{"compound": "Y2Zr2O7 pyrochlore", "method": "PBEsol", "rigidity modulus [GPa]": 93, "elastic modulus (E) [GPa]": 237}
{"compound": "Na3Sr2TaO6", "space_group": "C2/m", "method": "r2SCAN", "rigidity modulus [GPa]": 40, "elastic modulus (E) [GPa]": 102}
{"compound": "BeAl2Ge2O8", "space_group": "I41/acd", "method": "r2SCAN", "rigidity modulus [GPa]": 120, "elastic modulus (E) [GPa]": 301}
{"compound": "ScTaCN", "space_group": "P4/nmm", "method": "r2SCAN", "rigidity modulus [GPa]": 208, "elastic modulus (E) [GPa]": 496}
{"compound": "β-cristobalite-like CO2", "method": "r²SCAN+rVV10", "rigidity modulus [GPa]": 139, "elastic modulus (E) [GPa]": 325, "measured": "CO2 (solid, Pa-3): Young's modulus = 13.12 GPa (80 K)"}
{"compound": "CdSnF6", "space_group": "Pn-3", "method": "r²SCAN+rVV10", "rigidity modulus [GPa]": 15, "elastic modulus (E) [GPa]": 37}
{"compound": "ScInAl2O6", "space_group": "P21/m", "method": "r2SCAN", "rigidity modulus [GPa]": 123, "elastic modulus (E) [GPa]": 312}
{"compound": "Na3Ti14N18", "space_group": "C2/m", "method": "r2SCAN", "rigidity modulus [GPa]": 169, "elastic modulus (E) [GPa]": 405}
{"compound": "MnAs2", "space_group": "Pnnm", "method": "r2SCAN", "rigidity modulus [GPa]": 49, "elastic modulus (E) [GPa]": 119}
{"compound": "W2Pd", "space_group": "C2/m", "method": "r2SCAN", "rigidity modulus [GPa]": 99, "elastic modulus (E) [GPa]": 264}
{"compound": "BaTb2Ir6", "space_group": "P-3m1", "method": "r2SCAN", "rigidity modulus [GPa]": 48, "elastic modulus (E) [GPa]": 131}
{"compound": "FeSe2", "space_group": "Pbca", "method": "r²SCAN+rVV10", "rigidity modulus [GPa]": 106, "elastic modulus (E) [GPa]": 250}
{"compound": "LiBaZnInF6", "space_group": "F-43m", "method": "r2SCAN", "rigidity modulus [GPa]": 31, "elastic modulus (E) [GPa]": 82}
{"compound": "Tm3Bi13O24", "space_group": "R3", "method": "r2SCAN", "rigidity modulus [GPa]": 33, "elastic modulus (E) [GPa]": 82}
{"compound": "Mo31SiO47N", "space_group": "P1", "method": "r²SCAN+U", "rigidity modulus [GPa]": 62, "elastic modulus (E) [GPa]": 169}
{"compound": "Li4HfTiO6", "space_group": "C2", "method": "r²SCAN+U", "rigidity modulus [GPa]": 64, "elastic modulus (E) [GPa]": 161}